Computed values

crystal  symmetry  system  theory  remark  result
AgBSe₂  I4̄2d  -  hybrid DFT (HSE06)  -  average electron effective mass 0.35 m0
NaAgLi₂ZrO₄  Cm  -  MACE-MPA-0 (machine-learned potential)  -  heat of formation -2.10 eV per atom
LuScGa₄S₈  C2/m  -  DFT-PBEsol  -  volume 20.2 Å³ per atom
CrNi₃Zn₂  P4/mmm  using the MoNi₃Zn₂ cell parameters  hybrid DFT (HSE06)  -  lowest Γ-point phonon frequency excluding acoustic modes (imaginary reported as negative) 98.09 cm-1
MgPb3SnTe5  R3m  -  PET-OMAD-S (machine-learned potential)  -  Voigt–Reuss–Hill shear modulus 20.27 GPa; aggregate Young's modulus Y (VRH) 52.19 GPa; stiffness matrix element C11 65.51 GPa; stiffness matrix element C12 22.82 GPa; stiffness matrix element C13 33.80 GPa; stiffness matrix element C33 56.15 GPa
CaSbO₂Cl  P2₁/m  -  DFT (r2SCAN)  -  heat of formation -2.29 eV per atom
A15 Mo₃Ga  Pm3̄n  -  DFT-PBEsol  without LO-TO splitting  highest optical phonon frequency at Γ 295 cm-1
YAu4Ag2  I4/mmm  -  DFT-PBEsol  -  density of states N(E) averaged over approximately EF ± 0.2 eV 0.551 states/eV per atom; Voigt–Reuss–Hill shear modulus 29.58 GPa; aggregate Young's modulus Y (VRH) 82.46 GPa; stiffness matrix element C11 165.1 GPa; stiffness matrix element C12 117.9 GPa; stiffness matrix element C13 97.15 GPa